VCsN2(111) surface (Fd-3m, No. 227) by r2SCAN meta-GGA → ionisation energy 2.46 eV
AgRuS2O8(001) surface (C2/m, No. 12) by r2SCAN meta-GGA → ionisation energy 5.01 eV
Li3Ca2AlAs2Se2 (P2/m), (001) surface by r2SCAN+rVV10 → ionisation energy 3.51 eV
ordered AlAs0.2P0.8(510) surface (Cmc21, No. 36) by r2SCAN+rVV10 → ionisation energy 5.84 eV
Ba10CuB5N12 (I-42m), (001) surface by r2SCAN meta-GGA → ionisation energy 1.00 eV
KPtVO4 (C2/m), (001) surface by r2SCAN+rVV10 → ionisation energy 3.57 eV
GaSe2(010) surface (P-1, No. 2) by r2SCAN+rVV10 → ionisation energy 4.92 eV
PtGe2Te2I2Cl2 (P-3m1), (0001) surface by r2SCAN+D4 → ionisation energy 4.32 eV
Na2Li2ZnTeO6 (Fddd), (001) surface by r2SCAN meta-GGA → ionisation energy 4.40 eV
thallium metavanadate(010) surface (Pbcm, No. 57) by r2SCAN+U+rVV10 → ionisation energy 7.20 eV
TlO2H(100) surface (Pnma, No. 62) by r2SCAN+rVV10 → ionisation energy 7.12 eV
NbNaTe2(10-10) surface (P63/mmc, No. 194) by r2SCAN+rVV10 → ionisation energy 4.42 eV
Rb2PtSe2 (Immm), (110) surface by r2SCAN+rVV10 → ionisation energy 2.98 eV
Te2S (C2), (100) surface by r2SCAN+rVV10 → ionisation energy 4.95 eV
Sn2HgCa6Te9(0001) surface (P-31m, No. 162) by r2SCAN meta-GGA → ionisation energy 5.06 eV
Bi3YBa3(001) surface (Cmce, No. 64) by r2SCAN+rVV10 → ionisation energy 3.54 eV
SnAgNaTe2(100) surface (Pnma, No. 62) by r2SCAN+rVV10 → ionisation energy 4.47 eV
CuAl2O4 (Imma), (010) surface by r2SCAN+U → ionisation energy 6.70 eV
Ir2Sr3O9(01-12) surface (R-3c, No. 167) by r2SCAN meta-GGA → ionisation energy 5.72 eV
Dy3Se4O12F(10-10) surface (P63mc, No. 186) by r2SCAN meta-GGA (remark: 4f levels left out) → ionisation energy 6.26 eV
CaCu4O5 (Pmmn), (201) surface by r2SCAN+U+rVV10 → ionisation energy 4.71 eV
molybdenum(III) oxide(0001) surface (R-3c, No. 167) by r2SCAN+U → ionisation energy 4.66 eV
ordered Rb0.5K0.5NbO3(210) surface (P4mm, No. 99) by r2SCAN meta-GGA → ionisation energy 6.19 eV
CoNi2NaO6(001) surface (C2/m, No. 12), no spin by r2SCAN+U+rVV10 → ionisation energy 4.50 eV
beta-arsenic tritelluride(0001) surface (R-3m, No. 166) by r2SCAN+D4 → ionisation energy 4.96 eV
terbium metaborate(10-1) surface (C2/c, No. 15) by r2SCAN meta-GGA (remark: 4f levels left out) → ionisation energy 6.80 eV
Al2BiLaO6(110) surface (Cmc21, No. 36) by r2SCAN meta-GGA → ionisation energy 6.80 eV
Ga2YSr2S6F(201) surface (P-421m, No. 113) by r2SCAN+rVV10 → ionisation energy 5.89 eV
SnGe4 (I41/a), (112) surface by r2SCAN+rVV10 → ionisation energy 4.77 eV
BeLi2SiC2(110) surface (I-42d, No. 122) by r2SCAN meta-GGA → ionisation energy 3.61 eV
Li3La2As3 (P63/mcm), (11-21) surface by r2SCAN+rVV10 → ionisation energy 3.31 eV
Zr3Sc2N6(10-1) surface (C2/m, No. 12) by r2SCAN meta-GGA → ionisation energy 4.20 eV